First-principles data

formula; symmetry; case; method; remark; net magnetic moment μ [μB/atom]
monoclinic Co₄Ni(100) surface; C2/m, monoclinic; film thickness 7.1 Å; MS-PBEl; -; 1.6
triclinic Pd₂Ni; P-1, triclinic; -; HSE; -; 0.6
monoclinic Mn₃FeB₄; Pm, monoclinic; -; LDA; -; 0.9
tetragonal MnFeSn₄; I422, tetragonal; -; r²SCAN; -; 0.8
trigonal CsMnBiCl₆(11-20) surface; P312, trigonal; film thickness 10.2 Å; AM05; -; 0.6
tetragonal TiCo₈(101) surface; I4/mmm, tetragonal; film thickness 9.5 Å; GGA-PBEsol; doubtful; 1.2
tetragonal Fe₉Se₂S₆; I4/mmm, tetragonal; -; HSE; doubtful; 1.4
hexagonal Pd₃Ni; P6₃/mmc, hexagonal; -; SCAN+rVV10; -; 0.5